Simulation summary

hexagonal TiAuAl intermetallic [P6$_3$/mmc, hexagonal], +0.75% isotropic strain within the (10$\bar{1}$0) plane
functional: r²SCAN+SOC
DOS within ~0.2 eV of E$_F$: 0.865 states/eV per atom
E$_{strained}$ − E$_{unstrained}$: 1.357 meV atom⁻¹
mean biaxial stress (tension positive): 1.814 GPa

SrMgCr2O8 [I-4m2]
functional: hybrid DFT (HSE06)
ΔH$_f$: -1.97 eV per atom

2H-S$_2$Ta
functional: HISS+SOC
DOS within ~0.2 eV of E$_F$: 0.496 states/eV per atom

tetragonal F$_4$Xe [I4/m, tetragonal], [001]–[110] shear strain: +3%
functional: r²SCAN+D3(BJ)
E$_{strained}$ − E$_{unstrained}$: 0.236 meV atom⁻¹
shearing stress (τ): 0.163 GPa